{"compound": "Bi₂Ga₆Ir₈K", "space_group": "P4/mmm", "method": "r²SCAN", "computed band gap [eV]": 0.00}
{"compound": "(112̄0)-oriented BeLiSb surface", "space_group": "P6₃mc", "method": "r²SCAN+rVV10", "surface energy per unit area [J/m^2]": 0.83}
{"compound": "TlTc₃Mo₆", "space_group": "P4/nmm", "method": "r²SCAN+rVV10", "formation energy [eV atom⁻¹]": 0.10}
{"compound": "scheelite WSrO₄", "system": "neutral vacant oxygen site, O-rich", "method": "r²SCAN+U", "formation energy E_f [eV]": 5.54}
{"compound": "PdIr₅RhMn₅V", "space_group": "I4mm", "method": "r²SCAN", "formation energy [eV atom⁻¹]": -0.45}
{"compound": "Ag4HgGe2S7", "space_group": "Cc", "method": "DD-RSH-CAM with spin-orbit coupling", "computed band gap [eV]": 2.04}
{"compound": "tetragonal inverse spinel SnMg₂O₄", "method": "r²SCAN", "shear modulus [GPa]": 75, "Young's modulus E [GPa]": 192}
{"compound": "PbI2", "space_group": "I41/amd", "method": "HSE06 with spin-orbit coupling where it matters, at 300 K", "density of states effective mass of holes calculated with the HSE06 hybrid functional [m0]": 1.11}
{"compound": "AuMn₄B₄", "space_group": "Immm", "method": "PBEsol", "site magnetic moment (max.) [Bohr magnetons]": 1.57, "magnetic polarization J [T]": 0.00, "abs((N_↑ − N_↓)/(N_↑ + N_↓)) at E_F [%]": 0.00, "energetic preference for ferromagnetism over the lowest-lying alternative ordering [meV per magnetic atom]": -9}
{"compound": "(101̄0)-oriented AlN surface", "method": "G₀W₀@r²SCAN, with the vacuum from r²SCAN", "G0W0 ionization potential [eV]": 7.48, "G0W0 electron affinity [eV]": 1.11, "expt.": "AlN (P63mc): ionisation energy 9.5 eV (air-exposed epitaxial film, unchanged after sputter and anneal, synchrotron ARUPS), electron affinity 1.9 eV"}
{"compound": "Ba2V2O5", "space_group": "P4/mmm", "system": "(102) surface", "method": "r²SCAN", "adsorption energy of intact CH₄ (r²SCAN) [eV]": -0.19}
{"compound": "Al₂CuSc", "space_group": "Fm3̄m", "method": "r²SCAN", "magnetic moment per atom [μ_B/atom]": 0.00}
{"compound": "SiSbAs", "space_group": "Pbam", "method": "r²SCAN", "theoretical density [g cm⁻³]": 4.51, "ΔE vs. competing phases [meV atom⁻¹]": 45, "cohesive energy [eV atom⁻¹]": 3.40}
{"compound": "AlSc₂Cu₃O₆", "space_group": "P3̄m1", "method": "r²SCAN", "theoretical density [g cm⁻³]": 4.74, "ΔE vs. competing phases [meV atom⁻¹]": 75, "cohesive energy [eV atom⁻¹]": 5.79}
{"compound": "Sr₅GdYAlB₆O₁₈", "space_group": "P1", "method": "r²SCAN", "magnetic moment per atom [μ_B/atom]": 0.00}
{"compound": "(001)-oriented CdPt₂Ti surface", "space_group": "P4/mmm", "method": "r²SCAN", "surface energy per unit area [J/m^2]": 1.17}
{"compound": "(010)-oriented LaBaSiN₃ surface", "space_group": "Cmce", "method": "r²SCAN", "surface energy per unit area [J/m^2]": 0.62}
{"compound": "(001)-oriented PdRhP surface", "space_group": "Pnma", "method": "r²SCAN", "work function [eV]": 4.74}
{"compound": "MnBeZn4In12Sn6Sb24", "space_group": "P1", "method": "r²SCAN+rVV10", "shear modulus [GPa]": 24, "Young's modulus E [GPa]": 62}
{"compound": "Sn₅In₂Ru₈Ta₃BaCs", "space_group": "P4̄m2", "method": "r²SCAN+rVV10", "remark": "the magnetic order is undecided", "site magnetic moment (max.) [Bohr magnetons]": 0.04, "magnetic polarization J [T]": 0.01, "abs((N_↑ − N_↓)/(N_↑ + N_↓)) at E_F [%]": 0.00}
{"compound": "Ru14B9", "space_group": "P63/mmc", "method": "r²SCAN", "shear modulus [GPa]": 188, "Young's modulus E [GPa]": 472}
{"compound": "Heusler AlAu₂Sc", "method": "LDA", "formation energy [eV atom⁻¹]": -0.77}
{"compound": "TcPb₇S₂₄", "space_group": "Cm", "method": "r²SCAN+rVV10", "formation energy [eV atom⁻¹]": -0.23}
{"compound": "KTh₂P₃O₁₂", "space_group": "C2/c", "method": "r²SCAN", "depth of the electron polaron state below the conduction band minimum [eV]": 2.08, "stabilization energy due to electron self-trapping [eV]": 0.98, "depth of the self-trapped electron level on Th [eV]": 2.08}